Calculated properties

formula & symmetry & theory & result \\
\hline
NaMnO2 & Pmmn & r²SCAN+U & mean Bader atomic volume of sodium 7.6 Å³; mean Bader atomic volume of manganese 8.3 Å³; mean Bader atomic volume of oxygen 13.6 Å³ \\
La4AgGa2 & R-3m & r²SCAN & mean Bader atomic volume of lanthanum 27.8 Å³; mean Bader atomic volume of silver 28.0 Å³; mean Bader atomic volume of gallium 35.1 Å³ \\
Ti$_3$Ni$_4$Bi$_4$ & I$\bar{4}$2m, no. 121 & r²SCAN & mean Bader atomic volume of titanium 11.5 Å³; mean Bader atomic volume of nickel 16.7 Å³; mean Bader atomic volume of bismuth 28.6 Å³ \\
RbFe(HPO$_3$)$_2$ & P6$_3$mc, no. 186 & r²SCAN+U & mean Bader atomic volume of rubidium 25.6 Å³; mean Bader atomic volume of iron 7.4 Å³; mean Bader atomic volume of hydrogen 8.9 Å³; mean Bader atomic volume of phosphorus 3.6 Å³; mean Bader atomic volume of oxygen 15.8 Å³ \\